Compound	Space group	Case	Method	Remark	Result
ordered Sn0.5Ge0.5	P63mc	-0.8% strain applied along the [11-20] axis	r²SCAN	without LO-TO splitting	maximum zone-center phonon frequency (no LO-TO splitting) 238 cm⁻¹
Co6 Ge3 Si3 Zr1	P-6m2	-	GGA-PBEsol	-	lattice constant a 4.919 Å; lattice parameter c 7.609 Å; mass density 7.781 g/cm^3; mean nearest-neighbour distance 2.378 Å; shortest bond length from Co to its first coordination sphere 2.339 Å; longest Co bond length in the first coordination shell 2.550 Å